CsCuNiF6 (Imma) by r²SCAN+U → crystal density 4.63 g cm⁻³, electronic DOS g(EF) 0.08 per eV per atom
Be6O3(BO3)2 (C2/c) by DFT-r2SCAN → net spin moment 0.00 Bohr magnetons per atom
CaGe2F6 (P42/m) by DFT-PBE → atomic volume 25.9 Å³ per atom
RbCu2AuTe2 (C2/m) by DFT-HSE06 → calculated E_gap 0.84 eV
Sr2Be3O5 (P-6), NSP calculation by DFT-r2SCAN → crystal density 3.77 g cm⁻³, atomisation energy per atom 5.88 eV/atom [experiment: Sr2Be3O5 (orthorhombic): density 3.84 g/cm³ (single crystal, directly measured density)]
PbScO2F (Cmcm) by r²SCAN+rVV10 → heat of formation -2.85 eV/atom
TlLaTe4 (P4/nbm) by r²SCAN+rVV10 → heat of formation -0.91 eV/atom
Gd3Ni2 (Pnma) by DFT-PBE → crystal density 8.26 g cm⁻³, energy above the convex hull of competing phases 80 meV atom⁻¹, atomisation energy per atom 4.37 eV/atom, electronic DOS g(EF) 0.94 per eV per atom
K2AuAs (Cmcm) by DFT-PBE → net spin moment 0.00 Bohr magnetons per atom
MnIrF6 (R-3) by DFT-r2SCAN → crystal density 6.02 g cm⁻³, energy above the convex hull of competing phases 11 meV atom⁻¹, atomisation energy per atom 4.13 eV/atom, electronic DOS g(EF) 0.50 per eV per atom
K3Ba3Bi2Sb (P-62m) by DFT-r2SCAN → heat of formation -0.91 eV/atom
Be2ScF7 (C2) by DFT-r2SCAN → net spin moment 0.00 Bohr magnetons per atom
BeV2O6 (P-1) by DFT-r2SCAN → crystal density 1.77 g cm⁻³, energy above the convex hull of competing phases 5 meV atom⁻¹, atomisation energy per atom 5.91 eV/atom
chromatite (calcium chromate), element: Li by r²SCAN+U → calculated Eg (Li-filled) 0.83 eV
Cu4VCl7 (F-43m) by r²SCAN+U → maximum local magnetic moment 2.42 μ_B, μ0M 0.08 T, unsigned degree of spin polarisation at EF 100 %, energy by which FM order is favored over the best competing order 40 meV per magnetic atom
SrFe2O4 (C2/m) by DFT-r2SCAN → net spin moment 0.00 Bohr magnetons per atom